Task: estimate the r2SCAN+rVV10 with HSE06 band edges result for eulytite-type Bi₄Ge₃O₁₂(100) on PbFCl-type BaHBr(001).
Answer: valence offset (film less substrate) -1.35 eV

Task: estimate the r2SCAN+rVV10 result for Ru(0001)/SrMoO₄(112) (remark: this method failed a lab check: a work of adhesion's change between two substrates).
Answer: work of separation 1.01 J/m², work of adhesion (at most twice the metal's surface energy) 1.01 J/m² and contact angle 134 degrees

Q: What does r2SCAN+rVV10 with HSE06 band edges give for the monoclinic TaAs₂(10-1)/cubic SrSe(100) contact (remark: this method failed a lab check: a barrier's change between two metals on one substrate)?
A: The electron barrier is 2.23 eV and the hole barrier is 0.71 eV.

Task: estimate the r2SCAN+rVV10 result for NaCl-type HoS(100)/rhombohedral BiFeO₃(11-20).
Answer: shortest distance across 2.08 Å and interface dipole -1.71 eV

Q: What does r2SCAN+rVV10 with HSE06 band edges give for the fcc Pd(100)/cubic ZnAl₂O₄(110) contact (remark: this method failed a lab check: a barrier's change between two metals on one substrate)?
A: The electron barrier is 2.77 eV and the hole barrier is 3.27 eV.

Q: What does HSE06 with spin–orbit coupling give for In0.625Al0.375As0.3125P0.6875/Al0.8125Ga0.1875As on GaAs(001)?
A: The electron barrier from the first layer into the second is 0.012 eV, the hole barrier from the first layer into the second is 0.057 eV, the theoretical first layer's gap is 1.898 eV and the theoretical second layer's gap is 1.967 eV.

Task: estimate the r2SCAN+rVV10 result for tetragonal BaSrTi₂O₆(100) [perovskite (110)]/cubic Rb₃AuO(110).
Answer: work of separation 0.44 J/m², shortest distance across 2.84 Å and interface dipole 2.55 eV

Q: What does r2SCAN meta-GGA give for TiH2 on β-Ga2O3(100)?
A: The interface energy is -1.48 J/m².

Q: What does r2SCAN with HSE06 band edges give for Lu₃Si₅/GaN(000-1) (remark: this method failed its lab check)?
A: The electron barrier is -0.20 eV and the hole barrier is 3.35 eV.

Q: What does r2SCAN+rVV10 with HSE06 band edges give for the B2 VTc(100)/monoclinic Bi₂Se₃O₁₀(11-1) contact (remark: this method failed a lab check: a barrier's change between two metals on one substrate)?
A: The hole barrier is 3.48 eV.

Q: What does HSE06 with spin–orbit coupling give for InAs₁₋ₓPₓ (x = 0.9375)/InₓGa₁₋ₓP (x = 0.75) (substrate: InP(001))?
A: The electron barrier from the first layer into the second is 0.071 eV, the hole barrier from the first layer into the second is -0.043 eV, the theoretical first layer's gap is 1.309 eV and the theoretical second layer's gap is 1.337 eV.

Task: estimate the r2SCAN+rVV10 result for tetragonal CuGaSe₂(110)/tetragonal ZnGeAs₂(110).
Answer: work of separation 1.38 J/m², shortest distance across 2.34 Å and interface dipole 0.01 eV

Q: What does r2SCAN meta-GGA give for HfRh/SiGe(110)?
A: The interface energy is 0.19 J/m².

Q: What does r2SCAN+rVV10 with HSE06 band edges give for the cubic AuZn(110)/stannite Ag₂ZnSnS₄(103) contact (remark: this method failed a lab check: a barrier's change between two metals on one substrate)?
A: The electron barrier is 0.23 eV and the hole barrier is 1.10 eV.

Q: What does r2SCAN+rVV10 give for I4/mmm TaNi2(001) on Pnma NiSi(111)?
A: The work of separation is 4.22 J/m², the shortest distance across is 2.19 Å and the contact potential is 0.38 eV.

Task: estimate the r2SCAN+rVV10 result for F-43m AlAs(111)A on Pmn21 Ag3PSe4(010).
Answer: work of separation 0.85 J/m², shortest distance across 2.47 Å and interface dipole -0.30 eV